Computed values

1. Li2MgPdO4 in P2/m, No. 10: r2SCAN average net Bader charge per Li atom 0.91 e, average net Bader charge per Mg atom 1.74 e, average net Bader charge per Pd atom 1.42 e, average net Bader charge per O atom -1.24 e
2. MoNi2B4 in Immm, No. 71: r2SCAN average net Bader charge per Mo atom 1.11 e, average net Bader charge per Ni atom 0.27 e, average net Bader charge per B atom -0.41 e
3. Heusler Ru2MnGa: r2SCAN average net Bader charge per Ru atom -0.58 e, average net Bader charge per Mn atom 0.75 e, average net Bader charge per Ga atom 0.41 e
4. C9H18B10 in P-1: r²SCAN+rVV10 average net Bader charge per C atom -0.44 e, average net Bader charge per H atom -0.30 e, average net Bader charge per B atom 0.95 e
5. Pd5InP in P4/mmm, No. 123: r2SCAN average net Bader charge per Pd atom -0.17 e, average net Bader charge per In atom 0.83 e, average net Bader charge per P atom 0.04 e
6. Mg8PdIn2 in Immm, No. 71: r2SCAN average net Bader charge per Mg atom 1.39 e, average net Bader charge per Pd atom -4.75 e, average net Bader charge per In atom -3.19 e
7. Ta2Nb3Mo2 in C2/m, No. 12: r2SCAN average net Bader charge per Ta atom 0.16 e, average net Bader charge per Nb atom 0.28 e, average net Bader charge per Mo atom -0.58 e
8. Ta5VW6 in Immm: r2SCAN average net Bader charge per Ta atom 0.67 e, average net Bader charge per V atom 0.83 e, average net Bader charge per W atom -0.70 e
9. Pt2ZnAl3 in Pmc21, No. 26: r2SCAN average net Bader charge per Pt atom -3.10 e, average net Bader charge per Zn atom 0.30 e, average net Bader charge per Al atom 1.97 e
10. YMn2Ga4 in I4/mmm, No. 139: r2SCAN average net Bader charge per Y atom 1.56 e, average net Bader charge per Mn atom 0.33 e, average net Bader charge per Ga atom -0.55 e
11. Ba4RhI3 in P2/c, No. 13: r²SCAN+rVV10 average net Bader charge per Ba atom 1.17 e, average net Bader charge per Rh atom -2.08 e, average net Bader charge per I atom -0.87 e
12. Mg4Ga in Imma, No. 74: r2SCAN average net Bader charge per Mg atom 0.72 e, average net Bader charge per Ga atom -2.89 e
13. KInTe2 in I4/mcm, No. 140: r²SCAN+rVV10 average net Bader charge per K atom 0.80 e, average net Bader charge per In atom 0.83 e, average net Bader charge per Te atom -0.81 e
14. SrAcAlS4 in P21/m: r²SCAN+rVV10 average net Bader charge per Sr atom 1.59 e, average net Bader charge per Al atom 2.35 e, average net Bader charge per Ac atom 2.08 e, average net Bader charge per S atom -1.50 e
15. LaRuGa2 in P21/m, No. 11: r2SCAN average net Bader charge per La atom 1.33 e, average net Bader charge per Ru atom -0.97 e, average net Bader charge per Ga atom -0.18 e
16. RbIn2AcI6 in R3, No. 146: r²SCAN+rVV10 average net Bader charge per Rb atom 0.84 e, average net Bader charge per In atom 0.65 e, average net Bader charge per Ac atom 2.05 e, average net Bader charge per I atom -0.70 e
17. Y4PSe3 in I4/mmm, No. 139: r2SCAN average net Bader charge per Y atom 1.73 e, average net Bader charge per P atom -2.13 e, average net Bader charge per Se atom -1.60 e
18. Ti4Fe3Co in Pmmm, No. 47: r2SCAN average net Bader charge per Ti atom 1.27 e, average net Bader charge per Fe atom -1.27 e, average net Bader charge per Co atom -1.28 e
19. YZr2Nb in P4/mmm: r2SCAN average net Bader charge per Y atom 1.01 e, average net Bader charge per Zr atom 0.01 e, average net Bader charge per Nb atom -1.04 e
20. CrRu6Ga5 in Cmmm: r2SCAN average net Bader charge per Cr atom 0.96 e, average net Bader charge per Ru atom -0.58 e, average net Bader charge per Ga atom 0.51 e
21. PrFeO3 in Pnma, No. 62: r²SCAN+U average net Bader charge per Pr atom 2.22 e, average net Bader charge per Fe atom 1.89 e, average net Bader charge per O atom -1.37 e
22. KTlO in C2/m, No. 12: r2SCAN average net Bader charge per K atom 0.80 e, average net Bader charge per Tl atom 0.45 e, average net Bader charge per O atom -1.25 e
23. MnSb4SeS6 in C2/m, No. 12: r²SCAN+rVV10 average net Bader charge per Mn atom 1.28 e, average net Bader charge per Sb atom 1.25 e, average net Bader charge per Se atom -0.78 e, average net Bader charge per S atom -0.92 e
24. Ti10Sb7 in P-31m, No. 162: r2SCAN average net Bader charge per Ti atom 1.07 e, average net Bader charge per Sb atom -1.53 e